DFT results

| crystal | symmetry | case | method | result |
|---|---|---|---|---|
| trigonal Al3NiPt | #156 | -1.6% [1-100] uniaxial strain | DFT-PBE | lattice parameter along the a axis 4.102 Å; c lattice constant 5.101 Å; mass per unit volume 7.397 g/cc; average nearest-neighbor distance 2.481 Å; smallest first-neighbour distance of aluminum 2.450 Å; maximum distance from Al to its first-shell neighbors 3.105 Å |
| tetragonal ZrGeO4 | #113 | - | DFT-PBEsol | single-crystal elastic constant C13 153.5 GPa; single-crystal elastic constant C33 454.6 GPa; single-crystal elastic constant C44 107.4 GPa; isotropic Poisson ratio (VRH) 0.284; polycrystalline P-wave velocity 7.891 km s⁻¹; polycrystalline transverse sound velocity 4.333 km s⁻¹ |
| monoclinic Li3NaC2O6 | #12 | under 12 GPa | PBE+D3 | hole conductivity effective mass (directional harmonic mean) 1.913 m_0 |
| tetragonal Fe2PBr | #99 | ferromagnetic | PBE+D3(BJ) | volume 17.3 A^3/atom |